We ran harmonic transition-state theory on r²SCAN+rVV10//rev-vdW-DF2 on the reaction Ir(acac)3* + O* → Ir(acac)2* + CH3C(O)2CHC(CH3)O* on Ir(211) (acac: acetylacetonate) (remark: the same calculation in rev-vdW-DF2 missed its lab check on barriers; the path may rise further; only an estimate, as no saddle converged; further bonds break past the saddle) and found that its log10 of the forward rate coefficient in s⁻¹ per surface site at 200 °C, for unit coverages of the reactants is -12.1, its log10 of the forward rate coefficient in s⁻¹ per surface site at 300 °C, for unit coverages of the reactants is -7.8, its log10 of the forward rate coefficient in s⁻¹ per surface site at 400 °C, for unit coverages of the reactants is -4.8 and its lg(k_rev/s⁻¹) at 300 °C, site-normalised, unit coverages is -29.4.